DFT results

Co2Ti2ZrSi3 (Cmcm) | r²SCAN+rVV10 (remark: doubtful: it includes the strain energy of another functional's geometry) | ΔHf -0.79 eV/atom
GaRhLa (P-62m) | MS-PBEl (remark: doubtful: it includes the strain energy of another functional's geometry) | ΔHf -0.82 eV/atom
PbFe2Ba3O9 (P-3m1) | LAK (remark: doubtful: it includes the strain energy of another functional's geometry) | ΔHf -2.14 eV/atom
Bi2Sb4SeTe8 (Cm) | PBEsol+D3 (remark: doubtful: it includes the strain energy of another functional's geometry) | ΔHf -0.17 eV/atom
MgAgCl3 (R-3) | DFT-HSE06 | ΔHf -1.44 eV/atom
Sn2AlPd6 (P-62m) | DFT-HSE06 (remark: doubtful: it includes the strain energy of another functional's geometry) | ΔHf -0.84 eV/atom
BaGa2Al4 (Cmmm) | DFT-PBEsol | ΔHf -0.25 eV/atom
YAlSi (P-62m) | r²SCAN+SOC | ΔHf -0.60 eV/atom
Ga4In6As3P5Sb2 (Cm) | DFT-PBEsol | ΔHf -0.16 eV/atom
VW2Ta2C5 (I4/mmm) | PET-OMAD-S (machine-learned potential) | ΔHf -0.29 eV/atom
AlSc4Mg3 (P4/mmm) | vdW-DF2 (remark: doubtful: it includes the strain energy of another functional's geometry) | ΔHf -0.15 eV/atom
AlPt3Fe2 (Cmmm) | vdW-DF-C09 (remark: doubtful: it includes the strain energy of another functional's geometry) | ΔHf -0.46 eV/atom
Sn2Ca (R-3m) | rMS-RPBEl (remark: doubtful: it includes the strain energy of another functional's geometry) | ΔHf -0.46 eV/atom
eulytite-type bismuth germanate | MS-PBEl (remark: doubtful: it includes the strain energy of another functional's geometry) | ΔHf -1.39 eV/atom
GaCoIrSc (F-43m) | DFT (LDA) (remark: doubtful: it includes the strain energy of another functional's geometry) | ΔHf -0.67 eV/atom
NaBaNb2O6 (P4/mmm) | optB88-vdW (remark: doubtful: it includes the strain energy of another functional's geometry) | ΔHf -3.03 eV/atom
SnVSe4 (C2/m) | rVV10 | ΔHf -0.43 eV/atom
Sc2Nb2BiAs (Cmcm) | SevenNet-l3i5 (machine-learned potential) | ΔHf -0.54 eV/atom
TiCd2Li2 (P4/m) | WC (remark: doubtful: it includes the strain energy of another functional's geometry) | ΔHf -0.03 eV/atom
SnY2S (I41/amd) | RPA@r²SCAN | ΔHf -1.53 eV/atom
RbCaCl3 (P4/mbm) | LAK (remark: doubtful: it includes the strain energy of another functional's geometry) | ΔHf -2.64 eV/atom
Al2InAsSb2 (Imm2) | PET-OMat-S (machine-learned potential) | ΔHf -0.21 eV/atom
BaCa (P4/nmm) | MS0 (remark: doubtful: it includes the strain energy of another functional's geometry) | ΔHf 0.01 eV/atom
BaAs3 (C2/m) | MACE-MPA-0 (machine-learned potential) | ΔHf -0.63 eV/atom
Ni5Pd (P-3m1) | SevenNet-0 (machine-learned potential) | ΔHf 0.07 eV/atom
HfBa2O4 (I4/mmm) | r²SCAN+D3(BJ) | ΔHf -3.47 eV/atom
LaB4C4 (P-6m2) | MS2 | ΔHf -0.15 eV/atom
Cu3Ru4O12 (Im-3) | DFT-r2SCAN | ΔHf -0.99 eV/atom
Ir2NbTiY (I-4m2) | r²SCAN+SOC | ΔHf -0.81 eV/atom
OsKOCl4 (C2/m) | HSE06+D3(BJ) (remark: doubtful: it includes the strain energy of another functional's geometry) | ΔHf -1.08 eV/atom
Cd3BeTeSe3 (R3m) | PET-MAD-S 1.6 (machine-learned potential) | ΔHf -0.70 eV/atom
Zn4ScLa3 (P4/mmm) | DFT-PBEsol | ΔHf -0.28 eV/atom